{"compound": "monoclinic Mg₂Ac₄Ni₂O₁₁N", "space_group": "Pm", "system": "distant dopant pair", "method": "hybrid DFT (HSE06)", "remark": "doubtful: it includes the strain energy of another functional's geometry", "interaction energy of the pair (negative for attraction) [eV]": -1.019}
{"compound": "Sc3Cu2Al", "space_group": "P4/mmm", "system": "(101) surface, 6.1 Å film", "method": "WC", "work function [eV]": 3.14}
{"compound": "trigonal Hf₅Se₇Te₃", "space_group": "P3m1", "system": "Sn_Hf defect (site 5 of 5), site fraction 1/15", "method": "rVV10", "lattice constant a [Å]": 3.863, "lattice constant c [Å]": 32.12, "mean distance from the doped site to its 6 nearest neighbours [Å]": 2.958, "change in volume per atom [%]": 1.203}
{"compound": "trigonal SrBeAsH", "space_group": "P3m1", "system": "(112̄0) slab, film 4.0 angstroms in thickness", "method": "DFT (r2SCAN)", "ionization energy [eV]": 4.24}
{"compound": "KCaBiI6", "space_group": "P312", "system": "(11-20) surface, 15.8 Å film", "method": "DFT-PBEsol", "calculated band gap [eV]": 2.15}
{"compound": "trigonal Hf₂TiC₃", "space_group": "P3̄m1", "system": "B_C defect (site 3 of 4), site fraction 1/24", "method": "DFT-PBEsol", "substitution energy [eV]": 1.27}
{"compound": "fcc zirconium", "system": "(110) slab, film 11.0 angstroms in thickness", "lab value": "Zr (P63/mmc): work function = 4.21 eV (polycrystal, thermionic)", "method": "DFT-PBEsol", "work function [eV]": 3.33}
{"compound": "RhPtPd4", "space_group": "C2/m", "method": "hybrid DFT (HSE06)", "calculated band gap [eV]": 0.00}